Computed values

indium zinc oxide (amorphous, 1 In per 1 Zn), O atom (bonded to 3 In and 1 Zn; 3.05 Å from the defect) at an O vacancy holding one H (charge +1; as H on metal; the missing O was bonded to 3 In; nearest metals In at 1.9 Å, In at 2.3 Å, In at 2.6 Å, Zn at 3.3 Å and Zn at 3.3 Å) by r2SCAN (remark: such values missed their lab check; a learned potential made the glass; includes a lasting rearrangement of the glass) → ¹⁷O quadrupole coupling constant (C_Q) -2.43 MHz, quadrupole asymmetry parameter η 0.50
amorphous 10:1:1 indium-gallium-zinc oxide, O atom (bonded to 4 In; 3.91 Å from the defect) at an O vacancy (charge +2; the missing O was bonded to 2 In and 1 Zn; nearest metals Zn at 1.7 Å, In at 2.5 Å, In at 2.6 Å, In at 3.4 Å and In at 3.5 Å) by r2SCAN (remark: such values missed their lab check; a learned potential made the glass; the sign means little, as η is near 1) → ¹⁷O quadrupole coupling constant (C_Q) 2.23 MHz, quadrupole asymmetry parameter η 0.95
amorphous In-Ga-Zn oxide (In:Ga:Zn = 3:1:1), O atom (bonded to 1 In, 1 Ga and 1 Zn at 1.81 to 2.08 Å), defect-free, quenched sample 6 by LAK on r²SCAN geometries (remark: such values missed their lab check; a learned potential made the glass) → ¹⁷O quadrupole coupling constant (C_Q) 4.12 MHz
amorphous 1:1:2 indium-gallium-zinc oxide, O atom (bonded to 2 Ga and 1 Zn; 3.66 Å from the defect) at an O vacancy (charge 0; the missing O was bonded to 2 Ga and 1 Zn; nearest metals Zn at 1.5 Å, Ga at 1.8 Å, Ga at 2.1 Å, Zn at 3.1 Å and Zn at 3.3 Å) by r2SCAN (remark: such values missed their lab check; a learned potential made the glass; includes a lasting rearrangement of the glass) → ¹⁷O quadrupole coupling constant (C_Q) 5.06 MHz, quadrupole asymmetry parameter η 0.67
amorphous Ga-Zn oxide (Ga:Zn = 1:5), O atom (bonded to 1 Ga and 3 Zn at 1.82 to 2.07 Å), defect-free, quenched sample 5 by LAK on r²SCAN geometries (remark: such values missed their lab check; a learned potential made the glass) → ¹⁷O quadrupole coupling constant (C_Q) -2.76 MHz
amorphous 1:3:6 indium-gallium-zinc oxide, O atom (bonded to 2 Ga and 1 Zn at 1.85 to 2.00 Å), defect-free, quenched sample 5 by r²SCAN with semicore states (remark: such values missed their lab check; a learned potential made the glass) → ¹⁷O quadrupole coupling constant (C_Q) 4.45 MHz
low-density a-InGaZnO$_4$ (ρ = 5.24 g/cm³), O atom (bonded to 2 In and 1 Ga; 3.15 Å from the defect) at an O vacancy (charge +2; the missing O was bonded to 1 In and 2 Ga; nearest metals Ga at 2.0 Å, In at 2.6 Å, Zn at 2.8 Å, Ga at 2.8 Å and Ga at 3.2 Å) by LAK on r²SCAN geometries (remark: such values missed their lab check; a learned potential made the glass; includes a lasting rearrangement of the glass) → ¹⁷O quadrupole coupling constant (C_Q) 3.93 MHz
amorphous Ga-Zn oxide (Ga:Zn = 1:2), O atom (bonded to 4 Zn; 3.38 Å from the defect) at interstitial H (charge -1; as H on metal; nearest metals Zn at 1.6 Å, Zn at 1.7 Å, Zn at 2.3 Å, Zn at 2.5 Å and Ga at 2.9 Å) by r2SCAN (remark: such values missed their lab check; a learned potential made the glass; usually not the lowest form at this charge) → ¹⁷O quadrupole coupling constant (C_Q) 3.86 MHz, quadrupole asymmetry parameter η 0.33
indium zinc oxide (amorphous, 2 In per 1 Zn), O atom (bonded to 1 In and 3 Zn; 3.95 Å from the defect) at interstitial H (charge +1; as a hydroxyl; nearest metals Zn at 2.4 Å, In at 2.8 Å, In at 2.8 Å, In at 2.9 Å and In at 3.2 Å) by r2SCAN (remark: such values missed their lab check; a learned potential made the glass) → ¹⁷O quadrupole coupling constant (C_Q) -1.61 MHz, quadrupole asymmetry parameter η 0.81
indium gallium oxide (amorphous, 1 In per 5 Ga), O atom (bonded to 1 In and 2 Ga; 3.14 Å from the defect) at an O vacancy (charge 0; the missing O was bonded to 1 In and 2 Ga; nearest metals Ga at 1.3 Å, Ga at 1.4 Å, In at 2.6 Å, Ga at 3.3 Å and In at 3.7 Å) by LAK on r²SCAN geometries (remark: such values missed their lab check; a learned potential made the glass) → ¹⁷O quadrupole coupling constant (C_Q) 3.89 MHz
amorphous 3:1:2 indium-gallium-zinc oxide, O atom (bonded to 3 In and 1 Zn; 3.80 Å from the defect) at interstitial H (charge -1; as a hydroxyl; nearest metals Ga at 2.4 Å, Ga at 2.5 Å, In at 2.6 Å, In at 2.7 Å and Zn at 3.2 Å) by LAK on r²SCAN geometries (remark: such values missed their lab check; a learned potential made the glass; it may ionize in a larger cell; metals trap two of the electrons, and in HSE06 such forms are almost never as stable as charge +1) → ¹⁷O quadrupole coupling constant (C_Q) -1.99 MHz
amorphous In-Zn oxide (In:Zn = 1:3), O atom (bonded to 1 In and 3 Zn; 3.21 Å from the defect) at interstitial H (charge -1; as H on metal; nearest metals In at 1.8 Å, Zn at 2.5 Å, Zn at 2.6 Å, Zn at 2.7 Å and Zn at 3.2 Å) by LAK on r²SCAN geometries (remark: such values missed their lab check; a learned potential made the glass; usually not the lowest form at this charge) → ¹⁷O quadrupole coupling constant (C_Q) -2.27 MHz
amorphous 5:1:3 indium-gallium-zinc oxide, O atom (bonded to 2 In and 1 Zn; 3.19 Å from the defect) at an O vacancy holding one H (charge +1; as H on metal; the missing O was bonded to 2 In and 2 Zn; nearest metals Zn at 1.8 Å, In at 2.2 Å, In at 2.2 Å, Zn at 2.9 Å and Zn at 3.5 Å) by r2SCAN (remark: such values missed their lab check; a learned potential made the glass) → ¹⁷O quadrupole coupling constant (C_Q) 5.21 MHz, quadrupole asymmetry parameter η 0.51
amorphous 2:3:1 indium-gallium-zinc oxide, O atom (bonded to 1 In, 1 Ga and 1 Zn; 3.59 Å from the defect) at an O vacancy holding one H (charge +1; as H on metal; the missing O was bonded to 2 In and 1 Ga; nearest metals Ga at 1.9 Å, In at 1.9 Å, In at 2.5 Å, Ga at 2.9 Å and Zn at 3.0 Å) by LAK on r²SCAN geometries (remark: such values missed their lab check; a learned potential made the glass) → ¹⁷O quadrupole coupling constant (C_Q) -4.84 MHz
amorphous 3:2:1 indium-gallium-zinc oxide, O atom (bonded to 2 In and 1 Ga; 2.88 Å from the defect) at an O vacancy holding one H (charge +1; as H on metal; the missing O was bonded to 2 In and 1 Ga; nearest metals Ga at 1.8 Å, In at 2.2 Å, In at 2.3 Å, In at 3.6 Å and Ga at 3.7 Å) by r2SCAN (remark: such values missed their lab check; a learned potential made the glass) → ¹⁷O quadrupole coupling constant (C_Q) 5.40 MHz, quadrupole asymmetry parameter η 0.70
indium gallium oxide (amorphous, 2 In per 1 Ga), O atom (bonded to 1 In and 2 Ga; 3.85 Å from the defect) at an O vacancy holding one H (charge +1; as H on metal; the missing O was bonded to 1 In and 2 Ga; nearest metals Ga at 1.8 Å, Ga at 2.0 Å, In at 2.6 Å, In at 3.3 Å and In at 3.3 Å) by r2SCAN (remark: such values missed their lab check; a learned potential made the glass) → ¹⁷O quadrupole coupling constant (C_Q) 5.68 MHz, quadrupole asymmetry parameter η 0.52